{"formula": "ScPtPdIn", "sg": "F-43m", "case": "-1.2% biaxial strain in the (111) plane", "xc": "HSE06", "calculated band gap [eV]": 0.00}
{"formula": "monoclinic Sr₂N₂F", "sg": "C2/c", "xc": "LDA", "remark": "doubtful: it includes the strain energy of another functional's geometry", "enthalpy of formation [eV atom⁻¹]": -1.85}
{"formula": "ZrV3C2N2", "sg": "Pmmm", "xc": "r²SCAN", "density of states within about 0.2 eV of the Fermi energy [states/eV per atom]": 0.579}
{"formula": "tetragonal ZnSnP₂", "sg": "P4̄m2", "xc": "HSE06", "calculated band gap [eV]": 1.33, "experiment": "ZnSnP2 (I-42d): band gap = 1.45 eV (298 K)"}
{"formula": "Cu2HgBr3I", "sg": "P1", "xc": "PET-OMAD-S (machine-learned potential)", "enthalpy of formation [eV atom⁻¹]": -0.42}
{"formula": "CN", "sg": "Pnnm", "case": "+1.6% biaxial strain in the (010) plane", "xc": "r²SCAN", "elastic strain energy [meV atom⁻¹]": 9.571, "mean in-plane stress σ_∥ (positive = tensile) [GPa]": 15.65}
{"formula": "monoclinic Be₃ZnSeTe₃", "sg": "Pm", "xc": "r²SCAN", "mean distance d_avg of the 4 nearest atoms from the Be site [Å]": 2.425}
{"formula": "tetragonal LaCuAl₅", "sg": "P4/mmm", "xc": "vdW-DF", "volume per atom [Å³/atom]": 20.6}
{"formula": "cubic Sc₂AgGa", "sg": "Fm3̄m", "xc": "OFR2", "average v_F [10⁵ m/s]": 3.108}
{"formula": "Cu2ZrCl6", "sg": "R-3", "xc": "PET-OMat-S+D3(BJ) (machine-learned potential)", "G_Hill [GPa]": 9.68, "Young's modulus E in the Hill approximation [GPa]": 25.27, "C11 [GPa]": 42.89, "C12 [GPa]": 21.56, "C13 [GPa]": 9.06, "C33 [GPa]": 34.60}
{"formula": "hexagonal VFeSb", "sg": "P6₃/mmc", "case": "-3% axial strain in the [11̄00] direction", "xc": "HSE06", "remark": "doubtful", "spin polarisation in the vicinity of the Fermi level [%]": 8.33, "largest local magnetic moment (spin contribution) [μB]": 2.570}
{"formula": "tetragonal BeCd₄Se₅", "sg": "I4̄", "xc": "GGA-PBEsol", "electron band mass [m_0]": 0.09}
{"formula": "monoclinic ordered Mg₀.₅Cd₀.₂₅Hg₀.₂₅Se", "sg": "Pm", "case": "at the lattice parameters of Mg₂CdHgTe₄", "xc": "DD-r²SCANH", "calculated minimum vertical band gap [eV]": 2.080}
{"formula": "hexagonal Hf₂AlB₆", "sg": "P6/mmm", "xc": "GGA-PBEsol", "electrical resistivity at 300 K [μΩ·cm]": 8.2}
{"formula": "AgCu2PTe4", "sg": "I-42m", "xc": "GGA-PBEsol", "lowest zone-center optical phonon frequency (negative if imaginary) [cm⁻¹]": 31.22, "average lattice thermal conductivity at 300 K [W/m·K]": 2.837, "lattice thermal conductivity perpendicular to the c axis at 300 K [W/m·K]": 3.027, "lattice contribution to the c-axis thermal conductivity at 300 K [W/m·K]": 2.458, "average lattice thermal conductivity of the isotopically pure crystal at 300 K [W/m·K]": 2.862}
{"formula": "BeHgZn3S3Te2", "sg": "Cm", "xc": "HSE06", "remark": "without LO-TO splitting", "top zone-centre optical mode [cm⁻¹]": 484}
{"formula": "β-Si₃N₄", "case": "-1% axial strain in the [0001] direction", "xc": "SG4", "elastic strain energy [meV atom⁻¹]": 1.697, "uniaxial stress (+ tensile, − compressive) [GPa]": -5.047}
{"formula": "tetragonal Mg₂La₂Pd", "sg": "I4/mmm", "case": "-1.5% isotropic strain within the (001) plane", "xc": "GGA-PBEsol", "density of states within about 0.2 eV of the Fermi energy [states/eV per atom]": 0.891, "mean in-plane stress σ_∥ (positive = tensile) [GPa]": -0.803}
{"formula": "monoclinic Ir₅RhSi₄", "sg": "C2/m", "case": "+3.6% biaxial strain in (001), no Poisson relaxation", "xc": "GGA-PBEsol", "remark": "without LO-TO splitting", "top zone-centre optical mode [cm⁻¹]": 421}
{"formula": "rhombohedral CdHfO₃", "sg": "R3̄", "xc": "PBE0", "calculated minimum vertical band gap [eV]": 5.508}
{"formula": "monoclinic ordered CuAl₀.₅Ga₀.₅SeTe", "sg": "C2", "xc": "r²SCAN", "harmonic average of the effective mass of holes over crystal directions [m_0]": 0.266, "highest Gamma-point phonon wavenumber of the calculated cell [cm⁻¹]": 329.4, "mixing enthalpy with respect to I212121 CuAlSeTe and I212121 CuGaSeTe [meV atom⁻¹]": 0.752}
{"formula": "Mg2SeS", "sg": "P-4m2", "case": "3 + 3 superlattice", "xc": "GGA-PBEsol", "average lattice thermal conductivity at 300 K [W/m·K]": 10.29, "lattice thermal conductivity perpendicular to the c axis at 300 K [W/m·K]": 12.21, "lattice contribution to the c-axis thermal conductivity at 300 K [W/m·K]": 6.453, "average lattice thermal conductivity of the isotopically pure crystal at 300 K [W/m·K]": 10.75}
{"formula": "tetragonal Rb₂HfCl₄Br₂", "sg": "I4/m", "xc": "PET-OMAD-S (machine-learned potential)", "enthalpy of formation [eV atom⁻¹]": -1.94}
{"formula": "Hf2NiS4", "sg": "Cm", "xc": "GGA-PBEsol", "enthalpy of formation [eV atom⁻¹]": -1.43}